Computed values

[r²SCAN] InGaZnO4 with an amorphous structure, O atom (bonded to 1 In and 3 Zn; 3.97 Å from the defect) at interstitial H (charge +1; as a hydroxyl; nearest metals Ga at 2.3 Å, Zn at 2.4 Å, Zn at 2.6 Å, In at 2.8 Å and In at 2.8 Å) (remark: not checked against measurements; a learned potential made the glass; includes a lasting rearrangement of the glass; without the cell's charged background, about 0.2 eV higher per unit of positive charge; with the core hole its sign may differ): O 1s binding energy shift without final-state effects, relative to the O average in the defect-free film = -0.36 eV, initial-state O 1s core-level binding energy shift relative to the same atom in the defect-free structure = -0.11 eV